Simulation summary

At the SevenNet-0 (machine-learned potential) level, SrCu2F6 (space group C2/m) shows a heat of formation of -2.3 eV atom⁻¹.
According to revM06, C₈H₂₆Al₂N₄ (space group P-1) (at p = 1.5 GPa) has a calculated electronic band gap of 6.8 eV.
According to PBEsol+DMFT, intermetallic MnFe₂PdNi₂ (space group Pmmm) (at p = 4.5 GPa) has a max. long-lived d moment (PM state) of 2.984 μB and an instantaneous d-shell moment (maximum over sites) of 3.296 μB.
At the r2SCAN meta-GGA level, Ba₄PTe₂Br (space group I4/mmm) shows a heat of formation of -2.0 eV atom⁻¹.
According to r2SCAN meta-GGA, the lithium calcium silver chloride LiCa₂AgCl₆ (space group R3) (remark: doubtful) has a direction-averaged hole mass mh (harmonic mean) of 4.029 mₑ.
At the LDA (VWN) level, the iron nickel germanide Fe₅Ni₆Ge (space group Immm) shows an electronic density of states near the Fermi level (within about 0.4 eV) of 0.917 states/eV per atom, a spin polarization P close to the Fermi level of -41.27 % and a maximum site-projected spin moment of 2.599 μB.
According to r2SCAN+rVV10, CdGeIn₂O₅ (space group P3m1) (keeping the CdGeGa₂O₅ lattice) has an average nearest-neighbor distance of 2.162 Å and an average In-site bond length (3 nearest neighbors) of 2.008 Å.
According to HSE06+D3, Sb2STe2 (space group P2/m) (-1% uniaxial strain along [010]) has a cell volume per atom of 30 Å³ per atom.
At the DFT (PBEsol) level, Li₂BaGeSTeSe₂ (space group Cm) shows a CBM effective mass of 0.36 mₑ.
According to HSE06 hybrid DFT, Ca3AsBrCl2 (space group P4/mmm) (on the lattice of Ca3PBrCl2) has a c33 of 108.5 GPa, a c44 of 20.71 GPa, a Poisson's ratio from the Hill-averaged bulk and shear moduli of 0.240, a vL (polycrystal) of 5.212 km s⁻¹, a polycrystalline transverse sound velocity of 3.049 km s⁻¹ and an elastic Debye temperature θD of 334.0 K.
According to HSE06 hybrid DFT, intermetallic Cu₃Mg (space group Pm-3m) has an electronic density of states near the Fermi level (within about 0.2 eV) of 0.243 states/eV per atom.
At the r2SCAN meta-GGA level, orthorhombic Ti₃Sn shows a d_max from Ti to its first coordination shell of 3.055 Å.
According to PET-OMat-S (machine-learned potential), intermetallic Fe₃PtNi₁₂ (space group P4/mmm) has an isotropic shear modulus μ (Hill approximation) of 91.93 GPa, an aggregate Young's modulus Y (VRH) of 236.1 GPa, a c11 of 256.8 GPa, a c12 of 144.7 GPa, a c13 of 144.9 GPa and a c33 of 257.3 GPa.
According to MS2, NbC2 (space group P6/mmm) has a cell volume per atom of 9 Å³ per atom.
At the DFT (PBEsol) level, intermetallic IrAg₇ (space group Fm-3m) shows a B0 of 142 GPa.
According to r2SCAN+D3(BJ), C₆H₃Cl₃ (space group C2/c) (at p = 2 GPa) has a CBM effective mass of 2.66 mₑ.
According to HSEsol+SOC, intermetallic ZrInAl₂ (space group P4/mmm) has a B0 of 105 GPa.
At the rev-vdW-DF2 level, AgCuSe6 (space group C2/m) (+1% biaxial strain in the (100) plane) shows a cell volume per atom of 24 Å³ per atom.
At the PET-OMat-S (machine-learned potential) level, HfTiO₄ (hafnium titanate) (space group P-42₁m) (biaxially strained by +1% in the (001) plane, cell otherwise fixed) shows an E_strained − E_unstrained of 2.948 meV/atom and a mean biaxial stress (tension positive) of 3.935 GPa.
At the rev-vdW-DF2 level, intermetallic TaW₇ (space group I4/mmm) shows an electronic density of states near the Fermi level (within about 0.2 eV) of 0.385 states/eV per atom.
According to r2SCAN meta-GGA, Tl₂S (thallium(I) sulfide) (space group C2/m) has a mean radius of the first coordination shell around the thallium site of 2.987 Å.
According to PET-OMat-S (machine-learned potential), Sn4Ge5Si5 (space group R3m) (-2% biaxial strain in the (0001) plane) has a cell volume per atom of 25 Å³ per atom.
At the SG4 level, C₈H₄N₂S₂ (space group P2₁/c) (remark: doubtful) shows a CBM effective mass of 7.00 mₑ.
According to DFT (PBEsol), the barium platinum oxide BaPt₄O₈ (space group R-3m) (remark: doubtful: a missing or small moment may come from starting with too little spin, or none) has an electronic density of states near the Fermi level (within about 0.4 eV) of 0.709 states/eV per atom.
According to PBEsol+SOC, intermetallic TaAg₂ (space group Immm) (remark: doubtful) has an electronic density of states near the Fermi level (within about 0.2 eV) of 0.413 states/eV per atom.
At the r2SCAN meta-GGA level, Ga₃Al₂P₄As (space group R3m) (biaxially strained by +1.5% in the (0001) plane, cell otherwise fixed) shows a direction-averaged hole mass mh (harmonic mean) of 0.256 mₑ.
At the rVV10 level, C26H8F4N4S2 (space group P21/c) (at 1.5 GPa) (remark: doubtful: the gap is so narrow that the bands may be inverted) shows a direction-averaged hole mass mh (harmonic mean) of 2.439 mₑ.
According to r2SCAN+rVV10, Sc₂CdGeO₅ (space group P3m1) (remark: doubtful) has a direction-averaged hole mass mh (harmonic mean) of 2.154 mₑ.
At the HSEsol level, the thulium cesium telluride TmCsTe₂ (space group R-3m) shows a maximum site-projected spin moment of 1.982 μB.
According to DFT-LDA, KSnAs (space group P63mc) (on the lattice of KSnSb) (remark: doubtful: the gap is so narrow that the bands may be inverted) has a direction-averaged hole mass mh (harmonic mean) of 0.315 mₑ.
At the r2SCAN meta-GGA level, Ni2Ag2In5Bi (space group P3m1) (+3% biaxial strain in the (0001) plane, other dimensions held) shows an electronic density of states near the Fermi level (within about 0.2 eV) of 0.474 states/eV per atom, an E_strained − E_unstrained of 19.31 meV/atom and a mean biaxial stress (tension positive) of 4.424 GPa.
According to DFT-LDA, intermetallic Rh₃Ni₃Ru₂Al₈ (space group P4/mmm) (P4/mmm ordering, 83% unlike pairs) has an electronic density of states near the Fermi level (within about 0.4 eV) of 0.375 states/eV per atom.